First-principles data

Q: What does PBEsol give for CdHgSSe in P3m1?
A: The density is 6.569 g/cm3, the average nearest-neighbour interatomic distance is 2.558 Å, the cell length a is 4.234 Å, the cell length c is 6.903 Å and the average of the 4 shortest interatomic distances from the Hg site is 2.594 Å.

Q: What does MS2 give for face-centered cubic caesium?
A: The N(E) within ~0.2 eV of E$_F$ is 1.219 states/eV per atom, the average Fermi velocity is 5.811 10⁵ m/s and the total energy with respect to the body-centered cubic phase is 0.46 meV/atom.